Simulation summary

Formula; Space group; Case; Theory; Remark; Electron affinity χ [eV]
CuAsO2; P-1, no. 2; atomically thin sheet, 2 ML; LDA+U; -; 3.39
(110) Ca4AuSnN2 surface; Amm2, no. 38; 5.7 Å thick film; DFT (r2SCAN); -; 2.38
Sb2STe2; -; neutral vacant S site (Va_S) (6-fold site) in a sheet, supercell of 40 atoms; rSCAN; doubtful: the cells may differ in a second way, such as a distortion that only some of them made, so their differences needn't come from the stated change; 4.49
PtSSe; C2/m, no. 12; atomically thin sheet, 2 ML; HSE12; -; 4.37
(100) ScNbPt2Sn2 surface; Pmn21, no. 31; 4.4 Å thick film; HSEsol; -; 4.04
VSe2H; -; atomically thin sheet; hybrid DFT (HSE06); -; 3.98
LiAuS2; C2/m; (100) surface, 16.8 Å film; DFT (r2SCAN); -; 5.59
Ca2CdI6; C2/m, no. 12; atomically thin sheet, 2 ML; rVV10; -; 4.22
(010) BaCaSi surface; Pnma, no. 62; 12.5 Å thick film; r²SCAN+D3(BJ)-ATM; -; 2.37
(100) SiSn surface; C2, no. 5; 3.8 Å slab, dangling bonds saturated with H; DFT (r2SCAN); -; 2.64
AgGaTe2; P21/c; (010) surface, 8.2 Å film; DFT (r2SCAN); -; 3.92
BaY2NiO5; Immm; (100) surface, 3.7 Å film; hybrid DFT (HSE06); not the ground state; 1.51
(10-10) rhombohedral sodium azide surface; -; 7.4 Å thick film; DFT (r2SCAN); -; 2.19
(101) Rb2PoCl6 surface; I4/m, no. 87; 11.9 Å thick film; DFT (PBEsol); -; 3.49
MgCd4Se5; I-4; (100) surface, 14.4 Å film; DFT-LDA; -; 5.22
SrRuFeO6; P312; (11-20) surface, 5.0 Å film; DFT (PBEsol); -; 5.33